r2SCAN shifted to the HSE06 gap + spin-orbit coupling run on monoclinic Sc2BiNa3Se6 (space group C2/m) finished: onset of direct absorption at 1 per μm = 2.81 eV, calculated onset above band gap = 0.10 eV, onset of direct absorption at 10 per μm = 2.81 eV, direct absorption at 589 nm = 0.00 per μm, efficiency of an ideal solar cell 0.5 μm thick by direct absorption = 6.7 %
r2SCAN shifted to the HSE06 gap + spin-orbit coupling run on orthorhombic BiZn2O6P (space group Pnma) finished: onset of direct absorption at 1 per μm = 4.34 eV, calculated onset above band gap = 0.11 eV, onset of direct absorption at 10 per μm = 5.47 eV, direct absorption at 589 nm = 0.00 per μm, efficiency of an ideal solar cell 0.5 μm thick by direct absorption = 0.0 %
r2SCAN shifted to the HSE06 gap run on GdSb3O9 (space group P21/m) finished: onset of direct absorption at 1 per μm = 3.75 eV, calculated onset above band gap = 0.42 eV, onset of direct absorption at 10 per μm = 4.72 eV, direct absorption at 589 nm = 0.00 per μm, efficiency of an ideal solar cell 0.5 μm thick by direct absorption = 0.4 %
r2SCAN shifted to the HSE06 gap run on orthorhombic AgCsF2 (space group Cmcm) finished: onset of direct absorption at 1 per μm = 4.14 eV, calculated onset above band gap = 0.93 eV, onset of direct absorption at 10 per μm = 6.71 eV, direct absorption at 589 nm = 0.00 per μm, efficiency of an ideal solar cell 0.5 μm thick by direct absorption = 0.0 %
r2SCAN+rVV10 shifted to the HSE06 gap run on CsPH2Cl8 (space group P-1) finished: onset of direct absorption at 1 per μm = 3.56 eV, calculated onset above band gap = 0.20 eV, onset of direct absorption at 10 per μm = 7.07 eV, direct absorption at 589 nm = 0.00 per μm, efficiency of an ideal solar cell 0.5 μm thick by direct absorption = 0.9 %
r2SCAN+rVV10 shifted to the HSE06 gap run on C5H12MgN2O9 (space group P-1) finished: onset of direct absorption at 1 per μm = 3.83 eV, calculated onset above band gap = 0.03 eV, onset of direct absorption at 10 per μm = 3.90 eV, direct absorption at 589 nm = 0.00 per μm, efficiency of an ideal solar cell 0.5 μm thick by direct absorption = 0.2 %
r2SCAN shifted to the HSE06 gap run on orthorhombic Hf2WO12P2 (space group Pbcn) finished: onset of direct absorption at 1 per μm = 5.56 eV, calculated onset above band gap = 0.10 eV, onset of direct absorption at 10 per μm = 6.04 eV, direct absorption at 589 nm = 0.00 per μm, efficiency of an ideal solar cell 0.5 μm thick by direct absorption = 0.0 %
r2SCAN shifted to the HSE06 gap + spin-orbit coupling run on Cs2ThU3O12 (space group R-3m) finished: onset of direct absorption at 1 per μm = 3.59 eV, calculated onset above band gap = 0.13 eV, onset of direct absorption at 10 per μm = 4.36 eV, direct absorption at 589 nm = 0.00 per μm, efficiency of an ideal solar cell 0.5 μm thick by direct absorption = 1.0 %
r2SCAN shifted to the HSE06 gap run on rhombohedral pyrochlore Zn2La3Sb3O14 finished: onset of direct absorption at 1 per μm = 4.77 eV, calculated onset above band gap = 0.77 eV, onset of direct absorption at 10 per μm = 5.33 eV, direct absorption at 589 nm = 0.00 per μm, efficiency of an ideal solar cell 0.5 μm thick by direct absorption = 0.0 %
r2SCAN shifted to the HSE06 gap + spin-orbit coupling run on rhombohedral Fr2ICl (space group R-3m) finished: onset of direct absorption at 1 per μm = 4.42 eV, calculated onset above band gap = 0.13 eV, onset of direct absorption at 10 per μm = 5.44 eV, direct absorption at 589 nm = 0.00 per μm, efficiency of an ideal solar cell 0.5 μm thick by direct absorption = 0.0 %
r2SCAN shifted to the HSE06 gap run on trigonal Cu2TbGdO4 (space group P-3m1) (remark: 4f levels left out) finished: onset of direct absorption at 1 per μm = 4.02 eV, calculated onset above band gap = 0.10 eV, onset of direct absorption at 10 per μm = 4.07 eV, direct absorption at 589 nm = 0.00 per μm, efficiency of an ideal solar cell 0.5 μm thick by direct absorption = 0.0 %
r2SCAN shifted to the HSE06 gap run on Dion–Jacobson Nb2LaRbO7 (space group Imma) finished: onset of direct absorption at 1 per μm = 3.82 eV, calculated onset above band gap = 0.39 eV, onset of direct absorption at 10 per μm = 5.17 eV, direct absorption at 589 nm = 0.00 per μm, efficiency of an ideal solar cell 0.5 μm thick by direct absorption = 0.5 %